DFT results

GGA-PBEsol run on BaSrAu2O8 (P1) finished: atomic volume = 15.1 Å3/atom
PBEsol+SOC run on hexagonal MoCu5 (#189), lattice fixed to that of MoPd5 finished: theoretical electronic band gap = 0.00 eV